Calculated properties

crystal  case  functional  remark  result
silicon (100)-(2×1) with a single fluorine on each dimer atom  etch step (*Ge)(*Si)SiF2 + F(g) → (*Si)SiF3 + *Ge• (F• breaking the Si-Ge back bond, from the Si side; once the site has reacted with 1 F2; Ge in place of one of the site's Si neighbours), surface unit cell of 1.18 nm²  r2SCAN+rVV10  the path was followed in a higher electronic state  r(Si–F) for the newly formed bond, product 1.58 Å
α-cristobalite SiO2(101) with 4.9 single silanols per nm²  etch step (*O)3Si(OCH3) + HF(g) → (*O)3SiF + CH3OH(g) (HF replacing OCH3), 1.63 nm² cell  r2SCAN+rVV10  -  length of the new silicon–fluorine bond in the reaction product 1.58 Å
Si0.5Ge0.5(100)-(2×1), with one H on each dimer atom  etch step (*Ge)(*GeH)(*Si)SiH + HF(g) → (*Ge)(*GeH)SiHF + *SiH (HF breaking the Si-Si back bond), at the Si that starts bonded to H at 1.49, Si at 2.36, Ge at 2.40 and Ge at 2.45 Å, whose 2.36 Å bond breaks, 1.22 nm² cell  r2SCAN+rVV10  one random arrangement of the alloy  length of the new silicon–fluorine bond in the reaction product 1.61 Å; length of the new silicon–hydrogen bond in the reaction product 1.48 Å
β-Si3N4(0001) with 6.0 NH2 and 6.0 NH per nm²  etch step (*N)2(*NH)Si(SH) + HF(g) + H2O(g) → (*N)2(*NH)SiF + H2O(g) + H2S(g) (HF replacing SH, with H2O as the proton's relay), 1.50 nm² cell  r2SCAN+rVV10  -  length of the new silicon–fluorine bond in the reaction product 1.61 Å